DFT results

With DFT-PBE, we obtain for 2H-SiC(10-10) surface (H-terminated 8.0 Å slab) an E_vac − E_CBM of 2.0 eV.

With DFT-PBE, we obtain for SrMg2N2(11-20) surface (P-3m1) (film 7.3 angstroms in thickness) an E_vac − E_CBM of 2.7 eV.

With revPBE, we obtain for a two-dimensional structure of AlB3N4 an E_vac − E_CBM of 1.2 eV.

With DFT-PBEsol, we obtain for GeSiO4(0 1 0) surface (Cmmm) (film 6.2 angstroms in thickness) an E_vac − E_CBM of 5.9 eV.

Calculations on a two-dimensional structure of LiSbSe2 (biaxially strained in-plane by +1%) with TPSS yield an E_vac − E_CBM of 4.5 eV.

With DFT-PBE, we obtain for a two-dimensional structure of CoIrCl6 an E_vac − E_CBM of 5.3 eV.

Calculations on a two-dimensional structure of HfPtSSe3 (Cm) (2-layer) with PBE+D3(BJ) (remark: doubtful) yield an E_vac − E_CBM of 4.8 eV.

With HSE06@PBE, we obtain for the (100) surface of HfO2 (P42/nmc) (9.0 Å film) an E_vac − E_CBM of 1.5 eV. In the lab, HfO2 (phase not stated) shows an electron affinity of 2.5 eV.

With HSE06@PBE, we obtain for a two-dimensional structure of Ga8TeSe3S4 (remark: doubtful) an E_vac − E_CBM of 3.3 eV.

Calculations on a sheet of monoclinic As2Se3 (P21/c) (2 layers) with r2SCAN+D3(BJ) yield an E_vac − E_CBM of 3.8 eV.

Calculations on SiO2(0 1 0) surface (Cc) (film 8.8 angstroms in thickness) with DFT-PBEsol yield an E_vac − E_CBM of 4.9 eV. Measurements on SiO2 (amorphous) find an electron affinity of 0.9 eV (298 K).

With DFT-PBE, we obtain for a two-dimensional structure of TeCrO6 (Pm) (1L) (remark: doubtful) an E_vac − E_CBM of 7.0 eV.

Calculations on a two-dimensional structure of 2H β-GaSe (3-layer) with optB86b-vdW yield an E_vac − E_CBM of 4.1 eV. Experimentally, GaSe (phase not stated) has an electron affinity of 3.35 eV.

Calculations on the (100) surface of GaAl2Sb3 (Imm2) (8.7 Å film) with DFT-PBEsol yield an E_vac − E_CBM of 4.2 eV.

Calculations on the (100) surface of HfZrO4 (Pmmn) (7.2 Å film) with DFT-PBE yield an E_vac − E_CBM of 2.3 eV.

With revPBE+D3(BJ), we obtain for the (11-20) surface of ZnSiN2 (R-3m) (7.1 Å film) (remark: doubtful: the cell's symmetry or starting geometry may have kept it from a lower structure) an E_vac − E_CBM of 3.9 eV.

With DFT-PBE, we obtain for Al2PAs(11-20) surface (R3m) (film 9.9 angstroms in thickness) an E_vac − E_CBM of 4.6 eV.

With r2SCAN+rVV10, we obtain for a two-dimensional structure of 1T-SnSe2 (3-layer) an E_vac − E_CBM of 5.3 eV. As measured, SnSe2 (P-3m1) has an electron affinity of 5.18 eV (n-type).

With RPBE, we obtain for a two-dimensional structure of SnSb2Te4 an E_vac − E_CBM of 4.0 eV.

With r2SCAN+rVV10, we obtain for a two-dimensional structure of Sn2PtS3Se3 (Cm) (1L) (remark: doubtful) an E_vac − E_CBM of 4.7 eV.

Calculations on InAlN2(0 1 0) surface (Pna21) (film 10.0 angstroms in thickness) with DFT-PBEsol yield an E_vac − E_CBM of 4.3 eV.

With PBEsol+D3, we obtain for Cd2PI(11-20) surface (P3m1) (film 8.7 angstroms in thickness) an E_vac − E_CBM of 4.0 eV.

With WC, we obtain for Ga2AlP3(11-20) surface (P3m1) (film 5.7 angstroms in thickness) an E_vac − E_CBM of 5.0 eV.

Calculations on a two-dimensional structure of Hf2Zr2Se5S3 with DFT-PBE yield an E_vac − E_CBM of 5.1 eV.

Calculations on a two-dimensional structure of PbS with DFT-PBE (remark: doubtful) yield an E_vac − E_CBM of 4.8 eV.

Calculations on a sheet of BN (P-6m2) (2 layers) with DFT-HSE06 (remark: doubtful) yield an E_vac − E_CBM of 1.0 eV. In the lab, BN (cubic, F-43m) shows an electron affinity of -0.3 eV.

Calculations on Mg3STe2(11-20) surface (P3m1) (film 4.4 angstroms in thickness) with PBE+D4 yield an E_vac − E_CBM of 3.3 eV.

Calculations on LiAgTa2Te6(0 1 0) surface (C2/m) (film 5.5 angstroms in thickness) with DFT-PBE yield an E_vac − E_CBM of 4.3 eV.

Calculations on Na3As-type Na3P(0001) surface (film 13.2 angstroms in thickness) with DFT-r2SCAN yield an E_vac − E_CBM of 1.8 eV.

Calculations on a two-dimensional structure of MoSeTe (R3m) (1L) with optB88-vdW (remark: doubtful) yield an E_vac − E_CBM of 3.6 eV.

With DFT-PBEsol, we obtain for the (0001) surface of SnO2 (P3221) (10.4 Å film) an E_vac − E_CBM of 5.6 eV. When SnO2 (P42/mnm) is measured, the electron affinity is 4.8 eV.

Calculations on Ga2AlAs2Sb(0 1 0) surface (Imm2) (film 4.1 angstroms in thickness) with PBEsol+D3(BJ) yield an E_vac − E_CBM of 3.9 eV.